Computed values

1. PrCu2B2 [Fmmm]: r2SCAN V/N 12.7 Å³/atom
2. CdPb$_5$Se$_6$ [C2/m, No. 12]: PBEsol Debye characteristic temperature from elastic data 195.2 K
3. BiLa$_3$S$_3$ [C2/m, No. 12]: r2SCAN formation enthalpy -2.11 eV/atom
4. Pt$_3$W [P6$_3$/mmc, No. 194]: LDA formation enthalpy -0.25 eV/atom